r2SCAN+rVV10 gives the reaction O-H* + SiMe3Cl + pyridine → O-SiMe3* + pyridine·HCl (first ligand exchange) on OH-terminated α-cristobalite SiO2(101), 4.9 single SiOH/nm² (1.63 nm² cell) a d(Si–O) at the TS (bond formed) of 2.15 angstrom, a d(O–H) at the TS (bond cleaved) of 1.52 angstrom, a d(Si–Cl) at the TS (bond cleaved) of 2.22 angstrom and a lower bound on the imaginary frequency of the transition state of 107 1/cm.
r2SCAN+rVV10 gives the etch step (*Si)2(*SiH)Si(OH) + H2O(g) → (*Si)2Si(OH)2 + *SiH2 (H2O breaking the Si-Si dimer bond) on dimer-reconstructed Si(100)-(2×1) surface with each dimer atom capped by one H (1.18 nm² cell) a Si-O separation at the saddle point (bond formed in the reaction) of 1.92 angstrom, a Si-H separation at the saddle point (bond formed in the reaction) of 2.28 angstrom, a r(O-H) at the TS, bond broken of 1.00 angstrom, a Si···Si separation in the transition state, a bond that is broken of 3.10 angstrom and a lower bound on the imaginary frequency of the transition state of 229 1/cm.